Simulation summary

[ωB97M-V//ωB97X-D3(BJ)] the gas-phase oxidative addition RhCp(CO) + CH4 → RhH(CH3)Cp(CO) (remark: this method missed its lab check on activation energies): H(TS) − ΣH(isolated starting reactants) at 298 K for step 2 of 2 on the singlet path = -25.9 kJ/mol
[ωB97M-V//ωB97X-D3(BJ)] gaseous LaCl3(NH3), name: amminetrichlorolanthanum: energy of the relaxed cation relative to the cation at the neutral geometry = -1.09 eV, ΔE_relax (anion, neutral geometry → anion geometry) = -0.38 eV